DFT results

When NbRu₄Al₃ in P4/mmm, No. 123 is calculated with HISS, the calculated Eg is 0.0 eV.

We ran HSE on Mg₂HgMnTe₄ in P3m1, No. 156 (remark: not the ground state) and found that its largest on-site spin moment is 4.534 μ_B and its median of the energy distribution of optical transitions is 5.464 eV.

We ran PET-OMat-S (machine-learned potential) on Cr₃NiP₄ in Cc, No. 9 and found that its formation enthalpy is -0.5 eV/atom.

When TiTa₂Ge₆ in C222, No. 21 (uniaxially strained by +0.8% along [001]) is calculated with r²SCAN, the density of states within about 0.2 eV of the Fermi energy is 0.263 states/eV per atom and the uniaxial stress (+ tensile, − compressive) is 2.832 GPa.